First-principles data

crystal, space group, case, method, result
La2Pd4GeAs3, C222, "P_As (5-fold site), 1 in 9", rev-vdW-DF2, DOS near E_F (about ±0.4 eV) 0.415 states/eV per atom
manganese nickel germanide Mn2Ni5Ge, Pbam, -, r2SCAN, DOS near E_F (about ±0.4 eV) 0.414 states/eV per atom; spin polarization around the Fermi energy -9.60 %; highest spin moment of any atom 3.724 Bohr magnetons
Ca3Au4Zn2In2, P-3m1, -, HSE06, DOS near E_F (about ±0.4 eV) 0.395 states/eV per atom
intermetallic Ta4Pt, I4/m, "Pd_Pt, 1 in 5", MS1, DOS near E_F (about ±0.4 eV) 0.762 states/eV per atom
intermetallic Ag2La4HgSn, Pmmm, "Cd_Ag (site 2 of 2), 25% Cd", PBEsol, DOS near E_F (about ±0.4 eV) 0.997 states/eV per atom
hafnium tantalum nitride HfTa2N, P4/nmm, "Sn_Hf, 1 in 8", r2SCAN, DOS near E_F (about ±0.4 eV) 0.649 states/eV per atom
In2Al2N3P, Pm, "V_N× (site 1 of 3), 32-atom cell", vdW-DF, DOS near E_F (about ±0.4 eV) 0.133 states/eV per atom
V5Se4, I4/m, "Sb substituting for V (12-fold site), 1 in 15", r²SCAN+SOC, DOS near E_F (about ±0.4 eV) 0.655 states/eV per atom
barium scandium zirconium oxide Ba3ScZr2O9, P-3m1, "Ca_Ba (site 2 of 2), 1 in 6", r2SCAN, DOS near E_F (about ±0.4 eV) 0.666 states/eV per atom
A15 Nb3Sn, Pm-3n, -, vdW-DF-cx, DOS near E_F (about ±0.4 eV) 1.147 states/eV per atom
plutonium cobalt silicide PuCo2Si2, Fmmm, "V_Si×, 30-atom cell", rVV10, DOS near E_F (about ±0.4 eV) 1.574 states/eV per atom; spin polarization around the Fermi energy -2.17 %; total magnetization of the cell 0.385 Bohr magnetons; highest spin moment of any atom 4.605 Bohr magnetons
CaPt2GeSi, P4/nmm, -, HSE06, DOS near E_F (about ±0.4 eV) 0.360 states/eV per atom
intermetallic Mn3Co2Pt3Ni4, P4mm, "Ag_Ni (next to 4 Mn, 4 Ni and 4 Pt), 25% Ag", AM05, DOS near E_F (about ±0.4 eV) 1.109 states/eV per atom; spin polarization around the Fermi energy -18.58 %; total magnetization of the cell 16.34 Bohr magnetons; highest spin moment of any atom 3.743 Bohr magnetons
Sr5MgZn2, Fmmm, -, rMS-RPBEl, DOS near E_F (about ±0.4 eV) 1.091 states/eV per atom
WNi6Ga, P4/mmm, "In substituting for Ga, 1 in 4", r2SCAN, DOS near E_F (about ±0.4 eV) 0.712 states/eV per atom
In3Ga3P2Sb4, Cm, -, PBEsol, DOS near E_F (about ±0.4 eV) 0.124 states/eV per atom
Fe3SnC, Pm-3m, "Pb substituting for Sn, 1 in 8", r2SCAN, DOS near E_F (about ±0.4 eV) 0.674 states/eV per atom; spin polarization around the Fermi energy -45.88 %; total magnetization of the cell 48 Bohr magnetons; highest spin moment of any atom 2.099 Bohr magnetons
intermetallic Mg2Ni3In3, P63/mcm, "Ni_Mg×, 32-atom cell", HSE06, DOS near E_F (about ±0.4 eV) 0.346 states/eV per atom
L12 Ni3Sn, Pm-3m, "Nb_Sn, 1 in 8", MS-B86bl, DOS near E_F (about ±0.4 eV) 0.642 states/eV per atom
intermetallic MgMnPd14, P4/mmm, "V_Pd× (site 1 of 5), 32-atom cell", r2SCAN, DOS near E_F (about ±0.4 eV) 0.980 states/eV per atom; spin polarization around the Fermi energy -16.93 %; highest spin moment of any atom 4.303 Bohr magnetons
In5GaAs2Sb4, Pm, "As_Sb× (site 1 of 4), 24-atom cell", HSE06, DOS near E_F (about ±0.4 eV) 0.409 states/eV per atom
SrRuGe3, I4mm, "Cu substituting for Ru, 1 in 5", WC, DOS near E_F (about ±0.4 eV) 0.462 states/eV per atom
InSb4Te7, P-3m1, "neutral Te vacancy (site 4 of 4), 36-atom cell", rSCAN, DOS near E_F (about ±0.4 eV) 0.272 states/eV per atom
Mo2V2S7Se, P1, "Sb substituting for S (site 1 of 7), 1 in 14", r²SCAN+D3(BJ)-ATM, DOS near E_F (about ±0.4 eV) 0.508 states/eV per atom